Simulation summary

We ran DFT-PBE on orthorhombic Br2 Cl3 Cs2 I1 Pb2 (Pmm2) ((001) in-plane biaxial strain of +2%) and found that its harmonic mean of the directional hole effective masses is 0.177 m₀.

We ran DFT-PBEsol on hexagonal Hf1 O3 Sr1 (P63/mmc) and found that its harmonic mean of the directional hole effective masses is 1.605 m₀.

When orthorhombic Bi1 Nb1 O6 Pb2 (Amm2) ((010) in-plane biaxial strain of -2%) is calculated with DFT-PBE, the harmonic mean of the directional hole effective masses is 0.849 m₀, the strain energy is 3.393 meV/atom and the mean in-plane stress σ_∥ (positive = tensile) is -1.522 GPa.

We ran DFT (LDA) on trigonal Cl1 N1 Pb1 Zn1 (P3m1) ((0001) in-plane biaxial strain of -1.5%) and found that its harmonic mean of the directional hole effective masses is 1.085 m₀.

When monoclinic Al1 Ga6 In1 N8 (Cm) (-1.5% [100] uniaxial strain) is calculated with PBEsol+D3(BJ), the harmonic mean of the directional hole effective masses is 0.550 m₀.

We ran DFT-PBE on monoclinic In1 N2 Sc1 (C2/m) (remark: doubtful: the differences between the cells may be largely numerical noise or rounding) and found that its harmonic mean of the directional hole effective masses is 0.541 m₀.

We ran DFT (LDA) on chalcopyrite MgSnP2 and found that its harmonic mean of the directional hole effective masses is 0.214 m₀.

When a nanosheet of Cd1 H2 O2 is calculated with MS2 (remark: doubtful), the harmonic mean of the directional hole effective masses is 1.257 m₀.

When monoclinic In4 S1 Se3 (Cm) is calculated with rev-vdW-DF2, the harmonic mean of the directional hole effective masses is 0.118 m₀.

When tetragonal Hf1 La1 Na1 O6 Sn1 (I-4) (-0.8% [110] uniaxial strain) is calculated with DFT-PBEsol, the harmonic mean of the directional hole effective masses is 1.728 m₀, the strain energy is 0.705 meV/atom and the axial stress under uniaxial loading (tensile positive) is -1.972 GPa.

When monoclinic Hf1 O4 Zr1 (Pc) (+1.6% (001) biaxial strain, out-of-plane dimension fixed) is calculated with DFT-r2SCAN, the harmonic mean of the directional hole effective masses is 1.741 m₀, the strain energy is 8.912 meV/atom and the mean in-plane stress σ_∥ (positive = tensile) is 8.302 GPa.

We ran LDA (VWN) on tetragonal O6 Sn1 Sr2 Zr1 (I4/m) (remark: doubtful) and found that its harmonic mean of the directional hole effective masses is 2.546 m₀.

We ran LDA+U on monoclinic Hf1 N2 O1 Si1 (P21) and found that its harmonic mean of the directional hole effective masses is 3.066 m₀.

When Sc4AlGaN6 (C2/m) is calculated with LDA (VWN), the harmonic mean of the directional hole effective masses is 0.437 m₀.

When rhombohedral Al3 Lu1 O6 (R3) is calculated with DFT-r2SCAN, the harmonic mean of the directional hole effective masses is 2.450 m₀, the Voigt–Reuss–Hill shear modulus is 113.9 GPa, the modulus of elasticity (Hill average) is 289.4 GPa, the C11 is 409.8 GPa and the C12 is 174.7 GPa.

We ran DFT-r2SCAN on cubic Hf3 O8 Zr1 (P-43m) and found that its harmonic mean of the directional hole effective masses is 1.259 m₀.

We ran DFT-PBEsol on tetragonal Cl1 Cs1 I1 K1 (P4/mmm) (remark: doubtful) and found that its harmonic mean of the directional hole effective masses is 0.979 m₀.

When a sheet of W2MoS6 (-1% biaxial strain in its plane) is calculated with DFT-PBE, the harmonic mean of the directional hole effective masses is 0.473 m₀, the strain energy is 3.309 meV/atom and the mean in-plane stress (σ_xx + σ_yy)/2 (negative in compression) is -1.843 N/m.

We ran PBE+D3(BJ) on rhombohedral Mo2 O11 Ta2 (R-3m) (uniaxial [11-20] strain of +2.25%, laterally clamped) (remark: doubtful) and found that its harmonic mean of the directional hole effective masses is 2.422 m₀.

We ran PBE+rVV10L on tetragonal Mg1 O2 Sn1 (P4mm) (fixed CdSnO2 cell) and found that its harmonic mean of the directional hole effective masses is 1.149 m₀.

We ran DFT-PBEsol on orthorhombic O9 Sn2 Sr3 Zr1 (Cmmm) (+2% (010) biaxial strain, out-of-plane dimension fixed) (remark: doubtful) and found that its harmonic mean of the directional hole effective masses is 1.148 m₀.

We ran DFT (LDA) on CdSnGe2O7 (C2) (-0.8% biaxial strain in the (001) plane) and found that its harmonic mean of the directional hole effective masses is 2.507 m₀, its strain energy is 0.751 meV/atom and its mean in-plane stress σ_∥ (positive = tensile) is -1.204 GPa.

When hexagonal O8 Pb6 Si1 (P63mc) (fixed Sn6SiO8 cell) is calculated with DFT-PBEsol, the harmonic mean of the directional hole effective masses is 1.746 m₀.

We ran DFT-r2SCAN on rock-salt BaS (Fm-3m) (+1.5% (001) biaxial strain, out-of-plane dimension fixed) and found that its harmonic mean of the directional hole effective masses is 0.614 m₀.

We ran WC on a nanosheet of Bi1 Sb1 Sc2 Se4 Te2 (biaxially strained in plane by +2%) and found that its harmonic mean of the directional hole effective masses is 0.404 m₀.

When Li3Ag2F5 (Immm) (-1.6% biaxial strain in the (001) plane) is calculated with PBEsol+D3(BJ), the harmonic mean of the directional hole effective masses is 2.117 m₀.

When trigonal Ba1 Cd2 P2 (P-3m1) ((11-20) in-plane biaxial strain of -0.5%) is calculated with DFT-r2SCAN, the harmonic mean of the directional hole effective masses is 0.194 m₀.

We ran PBE+D3 on trigonal F3 Lu1 (P-3c1) (+1.2% [0001] uniaxial strain) (remark: doubtful) and found that its harmonic mean of the directional hole effective masses is 3.135 m₀.

We ran AM05 on orthorhombic Ba2 O6 Ti1 Zr1 (Pmm2) (-2.25% (001) biaxial strain, out-of-plane dimension fixed) (remark: doubtful) and found that its harmonic mean of the directional hole effective masses is 1.270 m₀.

We ran DFT-PBE on wurtzite BP ((0001) in-plane biaxial strain of +1%) and found that its harmonic mean of the directional hole effective masses is 0.358 m₀, its strain energy is 2.865 meV/atom and its mean in-plane stress σ_∥ (positive = tensile) is 4.389 GPa.

We ran DFT-PBE on monoclinic N2 O2 W1 Zr1 (Cm) and found that its harmonic mean of the directional hole effective masses is 0.869 m₀.

We ran DFT-PBEsol on a nanosheet of S1 Se1 Sn1 and found that its harmonic mean of the directional hole effective masses is 0.408 m₀.